gas-phase dissociative electron attachment e⁻ + RhCp(CO)(PH3) → Rh(CO)(PH3)⁻ + Cp; B2GP-PLYP-D3(BJ)//ωB97X-D3(BJ) (remark: not checked against measurements); thermochemical threshold energy at 0 K: 2.16 eV
gaseous RuEt, name: ethylruthenium; ωB97X-D3(BJ) (remark: a species has a lower, rearranged form); zero-point energy: 1.725 eV; lowest harmonic wavenumber: 174 cm-1; highest harmonic wavenumber: 3114 cm-1
amorphous InGaZnO4, Zn atom (bonded to 3 O; to 4 O without the defect; 2.61 Å from the defect) at an O vacancy holding one H (charge +1; as H on metal; the missing O was bonded to 2 In and 1 Zn; nearest metals In at 2.0 Å, In at 2.2 Å, Zn at 2.6 Å, Ga at 3.4 Å and Ga at 3.6 Å); HSE06 on r²SCAN geometries (remark: such values missed their lab check; a learned potential made the glass; includes a lasting rearrangement of the glass); quadrupole coupling C_Q of ⁶⁷Zn: 53.7 MHz
the gas-phase dissociative electron attachment e⁻ + BaH → Ba + H⁻; PBE0-D3(BJ)//ωB97X-D3(BJ) (remark: not checked against measurements); thermochemical threshold energy at 0 K: 1.55 eV
the reaction N2* → 2 N* on Mo(110) precovered with 10.7 F per nm², 1.12 nm² cell; harmonic transition-state theory on r²SCAN+rVV10//rev-vdW-DF2 (remark: the same calculation in rev-vdW-DF2 missed its lab check on clean surfaces' barriers; the layer has a lower arrangement that the search missed; the layer rearranges into a higher form than its reference, and a lower one may exist; any barrier to entering the layer is left out); log10 of the reaction probability per collision from the gas (300 °C, if the layer doesn't block it): -0.4
diamond cubic Si (space group Fd-3m), Co migration by the interstitial mechanism, path: the lowest for long-range travel, charge 0; DD-r²SCAN; migration barrier: 0.19 eV
rhombohedral molybdenum disulfide, F$_\text{i}$; DD-RSH-CAM; distance from the F atom to its nearest neighbour, S (charge +1): 1.53 Å
C15 Al2Ca (space group Fd-3m); PBEsol + Boltzmann transport (remark: the same calculation in r2SCAN missed its lab check); phonon-limited resistivity at 295 K: 10.2 μΩ cm; phonon-limited resistivity at 373 K: 13.4 μΩ cm; phonon-limited resistivity at 673 K: 25.5 μΩ cm
interstitially incorporated Co in amorphous InGaZnO$_4$, Fermi level at mid-gap; HSE06 on r²SCAN geometries (remark: not checked against measurements; a learned potential made the glass); most stable charge state: 2 e
amorphous oxide of In and Zn in the atomic ratio 1:3, O atom (bonded to 2 In and 2 Zn; 2.57 Å from the defect) at interstitial H (charge -1; as H on metal; nearest metals In at 2.0 Å, In at 2.1 Å, Zn at 2.4 Å, Zn at 2.6 Å and Zn at 2.7 Å); r2SCAN (remark: not checked against measurements; a learned potential made the glass; usually not the lowest form at this charge; without the cell's charged background, about 0.2 eV higher per unit of positive charge; with the core hole its sign may differ); initial-state O 1s binding-energy shift (relative to its element's mean in the defect-free film): 0.04 eV; initial-state O 1s binding-energy shift (relative to the same atom without the defect): -0.12 eV
HfNi$_2$Si$_2$ (hafnium nickel silicide) (space group I4/mmm), r2SCAN structure; r²SCAN + Boltzmann transport with a constant mean free path (remark: not checked against measurements); transverse orbital magnetoresistance Δρ/ρ (averaged over three axes, with field times mean free path at 100 T nm): 0.76 %; transverse orbital magnetoresistance Δρ/ρ (averaged over three axes, with field times mean free path at 1000 T nm): 25 %; longitudinal orbital magnetoresistance Δρ/ρ (averaged over three axes, with field times mean free path at 100 T nm): 0.37 %; longitudinal orbital magnetoresistance Δρ/ρ (averaged over three axes, with field times mean free path at 1000 T nm): 16 %
gas-phase reaction RhF3 + H2 → RhHF2 + HF; PBE0-D3(BJ) (remark: not checked against measurements); reaction enthalpy at 298 K: -91.3 kJ/mol; reaction entropy at 298 K and 1 bar: 18 J/(mol K)